{"compound": "BaC2S2O6F6", "space_group": "C2/c", "method": "DFT-HSE06", "calculated smallest valence-to-conduction band separation at the same k-point [eV]": 8.53}
{"compound": "Be₄FH₃O₁₉P₄Sr₄", "space_group": "#1", "method": "DFT-HSE06", "calculated smallest valence-to-conduction band separation at the same k-point [eV]": 7.67, "mass density [g/cm³]": 3.52, "formation energy with respect to competing phases [meV per atom]": 4}
{"compound": "CeO₄Th", "space_group": "#164", "method": "DFT-HSE06", "calculated smallest valence-to-conduction band separation at the same k-point [eV]": 3.29}
{"compound": "O₄PtV", "space_group": "#109", "method": "DFT-HSE06", "calculated smallest valence-to-conduction band separation at the same k-point [eV]": 2.37}